First-principles data

Within the study of adsorption in HSE06+D4 (starting from r2SCAN's structures), the (010) surface plane of NbTe5 [Cmcm] is found to have an adsorption energy of H by HSE06+D4 of 0.69 eV.
ordered NiGe0.75Si0.25 [P2_1/m] was studied in r²SCAN, where its energy of formation equals -0.31 eV/atom.